Calculated properties

At the r2SCAN level, La<sub>2</sub>SbSe [P4/mmm, #123] shows a formation enthalpy of -1.89 eV/atom.

According to LDA, half-Heusler ZrPdGe has a formation enthalpy of -0.85 eV/atom.